Task: estimate the r²SCAN result for polar orthorhombic (Pca21) Hf0.5Zr0.5O2 with Lu on 6.25% of the cation sites and compensating vacancies on 1.56% of the O sites (single-domain (001) epitaxial film at +2% in-plane biaxial strain, single Hf15Zr15Lu2O63 SQS, 1 ∥ long axis, 3 ∥ polarization defined relative to the fluorite phase) (remark: not checked against measurements).
Answer: e33 -1.86 C/m2, e31 -3.03 C/m2, e32 -1.88 C/m2, e15 -0.58 C/m2 and e24 0.43 C/m2

Q: What does harmonic transition-state theory on optB88-vdW//rev-vdW-DF2 give for the reaction Ru(cyclo[CCHCHCHCH])(Cp)* → Ru(Cp)* + cyclo[CCHCHCHCH]* on Ru/Si-terminated CsCl-type RuSi(110) (remark: the same calculation in rev-vdW-DF2 missed its lab check on barriers; the saddle has no imaginary mode on a rigid slab; the barrier may be too low, as DFT didn't follow the whole path)?
A: The log10 of the rate constant of the forward reaction in s⁻¹ at 200 °C is 1.6, the log10 of the rate constant of the forward reaction in s⁻¹ at 300 °C is 3.6, the log10 of the rate constant of the forward reaction in s⁻¹ at 400 °C is 5.0 and the log10 of the reverse rate coefficient in s⁻¹ per surface site at 300 °C, for unit coverages of the reacting species is 6.2.

Task: estimate the r²SCAN result for an O atom (bonded to 3 In; 1.81 Å from the defect) at interstitial H (charge -1; as a hydroxyl; nearest metals In at 2.5 Å, In at 2.5 Å, In at 2.8 Å, In at 3.0 Å and In at 3.1 Å) in indium gallium oxide (amorphous, 3 In per 1 Ga) (remark: such values missed their lab check; a learned potential made the glass; it may ionize in a larger cell; metals trap two of the electrons, and in HSE06 such forms are almost never as stable as charge +1; includes a lasting rearrangement of the glass).
Answer: ¹⁷O quadrupolar coupling constant C_Q 4.64 MHz and quadrupolar asymmetry parameter η_Q 0.37

Task: estimate the RPBE on rescaled rev-vdW-DF2 geometries result for Rh(110) with one Rh atom 5.2 Å below the surface replaced by I (remark: the same calculation in rev-vdW-DF2 missed its lab check on pure metals).
Answer: incorporation energy of I in place of Rh (I supplied by gaseous HI minus ½ H2, displaced atom going to crystalline Rh) 2.76 eV